First-principles data

| Compound | Space group | System | Functional | Remark | Result |
|---|---|---|---|---|---|
| ordered Ti0.5Hf0.5Se2 | No. 164 | - | DFT-r2SCAN | - | DOS near E_F (about ±0.4 eV) 0.164 states/eV per atom |
| W2GeSi3 | P2/m | neutral Ge-on-Si antisite (next to 1 Ge, 4 Si and 5 W), 24-atom cell | DFT-r2SCAN | - | DOS near E_F (about ±0.4 eV) 0.129 states/eV per atom |
| Fe8Co4NiPd3 | Pmm2 | - | DFT-PBEsol | - | DOS near E_F (about ±0.4 eV) 1.102 states/eV per atom; spin polarization around the Fermi energy -37.89 %; max. atomic spin moment m_s 2.715 μB |
| TaMoS4 | No. 187 | neutral Ta-on-Mo antisite, 24-atom cell | optB86b-vdW | doubtful | DOS near E_F (about ±0.4 eV) 0.451 states/eV per atom |
| ordered HfS0.5SeTe0.5 | No. 156 | neutral Te vacancy, under +1.2% of biaxial strain in the (0001) plane (on the ordered crystal's own axes), 24-atom cell | DFT-PBE | doubtful | DOS near E_F (about ±0.4 eV) 0.327 states/eV per atom |
| alpha-Sn | Fd-3m | neutral Sn vacancy, 32-atom cell | DFT (LDA) | - | DOS near E_F (about ±0.4 eV) 0.335 states/eV per atom |
| Ti | No. 229 | - | DFT-r2SCAN | - | DOS near E_F (about ±0.4 eV) 2.178 states/eV per atom |
| SrGa2 | No. 191 | Ba substitutional on Sr, 1 in 8 | DFT-PBE | - | DOS near E_F (about ±0.4 eV) 0.470 states/eV per atom |
| RuZrTiN3 | No. 156 | - | DFT-PBE | - | DOS near E_F (about ±0.4 eV) 0.381 states/eV per atom |
| Cu4Zn | No. 187 | - | DFT-PBEsol | doubtful | DOS near E_F (about ±0.4 eV) 0.306 states/eV per atom |
| ReFe3 | P63/mmc | Cd substituting for Re, 25% Cd | DFT (LDA) | - | DOS near E_F (about ±0.4 eV) 1.249 states/eV per atom; spin polarization around the Fermi energy -8.93 %; total magnetic moment per cell 5.451 μB; max. atomic spin moment m_s 1.165 μB |
| ordered W0.75Mo0.25Si2 | No. 47 | neutral W vacancy (site 1 of 2), 24-atom cell | DFT-PBEsol | doubtful: the average over energy may be far from the value at the Fermi level itself, and can even change the other way | DOS near E_F (about ±0.4 eV) 0.159 states/eV per atom |